Computed values

O interstitial in amorphous InGaZnO4 (cooling rate 3 K/ps), at a site where it rests at charge 0 as a peroxide ion, with O bonded to Ga at 1.98 Å, In at 2.39 Å, In at 2.48 Å, and O bonded to Zn at 2.09 Å, Zn at 2.12 Å, Ga at 2.13 Å by DD-PBE0 (remark: a learned potential made the glass; not checked against measurements, and a related check on crystals missed; a single hole may be bound too weakly; one site in one model; includes a lasting rearrangement of the glass) → effective correlation energy U_eff -0.95 eV
near-interfacial C atom occupying one Si site in a stack of SiO2 on the polar planes of 4H-SiC, 3.2 Å from interface 1 toward the 4H-SiC bulk, Si face (0001) of 4H-SiC in contact with SiO2, C-coordinated site, CN = 4 by TASK (remark: one site in one model; the same calculation in HSE06 missed its lab check) → U_eff (q = 0) 3.31 eV